Calculated properties

Compound	Symmetry	Case	Functional	Result
ScInSi₂O₇	C2	-	r2SCAN+rVV10	mean electron effective mass 0.53 electron masses
LaH2F	P6/mmm	+1% uniaxial strain along [11-20]	PBEsol	energy relative to the unstrained cell 0.405 meV/atom; uniaxial stress, positive in tension 0.975 GPa